Simulation summary

amorphous Al<sub>2</sub>O<sub>3</sub> film on amorphous SiO<sub>2</sub>, O atom (bonded to 3 Al at 1.76 to 1.92 Å; 2.5 Å from the defect's centre; 3.7 Å into the amorphous Al2O3 from the other interface) at interstitial H (charge -1; 5.4 Å into the amorphous Al2O3 from the interface) in a stack
functional: HSE06 ΔSCF
remark: atoms' shifts narrowly missed their lab check; one small model of the interface; includes a wider rearrangement of the stack; atoms move off their sites
O 1s XPS peak shift toward higher binding energy from the average position inside the amorphous Al<sub>2</sub>O<sub>3</sub> before the defect is introduced: -0.85 eV

bixbyite In<sub>2</sub>O<sub>3</sub>, titanium-oxygen pair (Ti<sub>In</sub>–O<sub>i</sub>), charge -1, on the In site with 6 O at 2.13 to 2.23 Å, atom: O with 1 Ti at 1.81 Å and 2 In at 2.14 to 2.22 Å, part of the defect
functional: PBEsol ΔSCF on r²SCAN geometries
remark: such values missed their lab check
E<sub>B</sub>(O 1s) − E<sub>B</sub>(O 1s, perfect crystal): -1.08 eV

amorphous multicomponent oxide with In, Ga and Zn cations in a mole ratio of 4:1:1, O atom (of a hydroxyl; neighbours Ga at 1.93 Å (which has 5 O), In at 2.25 Å (6 O); H at 0.971 Å; 0.97 Å from the defect) at interstitial H (charge +1; as a hydroxyl; nearest metals Ga at 2.3 Å, Ga at 2.6 Å, In at 2.7 Å, Zn at 3.2 Å and In at 3.2 Å)
functional: LAK ΔSCF on r²SCAN geometries
remark: a learned potential made the glass; without the cell's charged background, about 0.2 eV higher per unit of positive charge
O 1s XPS binding energy shift vs. the mean over O atoms in the defect-free film: 1.61 eV

hydroxylated m-HfO<sub>2</sub>(-111) with terminal and bridging OH coverages of 2.3 and 2.3 nm⁻², O atom (in H2O2Zr; bonded to H and Zr, and to Hf of the surface) of the adsorbed product of the step O-H* + O-Zr(OH)3* → (O)2Zr(OH)2* + H2O (earlier: ZrCl4 binds at O-H and loses Cl as HCl, then H2O replaces the grafted group's Cl with OH, releasing HCl (three times)), coverage 0.76 per nm²
functional: HSE06 ΔSCF on r²SCAN+rVV10 geometries
remark: not checked against measurements; the product may have lower forms
oxygen 1s core-electron binding energy shift (ΔCEBE) from O bonded to 2 H in gaseous H<sub>2</sub>O: -2.67 eV

amorphous ZrO2 on amorphous Al2O3, O atom (bonded to 4 Zr at 2.19 to 2.36 Å; 4.5 Å from the defect's centre; 5.4 Å into the amorphous ZrO2 from the other interface) at an O vacancy (charge +2; 5.6 Å into the amorphous ZrO2 from the interface) in a stack
functional: r²SCAN ΔSCF on HSE06 geometries
remark: atoms' shifts narrowly missed their lab check; one small model of the interface; includes a wider rearrangement of the stack
O 1s XPS peak shift toward higher binding energy from the average position inside the amorphous ZrO<sub>2</sub> before the defect is introduced: 0.19 eV